compound; system; theory; entropy at 298 K and 1 bar relative to the separated reactants [J/(mol K)]; total Hirshfeld charge on the first reactant's atoms [e]
product complex of the gas-phase protolysis Ru(EtCp)(dmpd) + N2H4 → Ru(NH2NH)(dmpd) + EtCpH; "singlet; EtCpH: 1-ethylcyclopentadiene, dmpd: 2,4-dimethylpentadienyl"; ωB97X-D3(BJ); -187.5; -0.01